1. BrFMg (P63/mmc), uniaxial strain ε = -1.2% along [1-100]: HSE06 hybrid DFT calculated min. direct gap 5.170 eV
2. LiPS3 (C2/m), +2% [010] uniaxial strain, lateral dimensions fixed: HSE06@PBE calculated min. direct gap 3.210 eV
3. CaGe2O5 (P-1): DFT (PBE) calculated min. direct gap 2.443 eV
4. Ge3SSeTe (P3m1): DFT (PBE) calculated min. direct gap 0.599 eV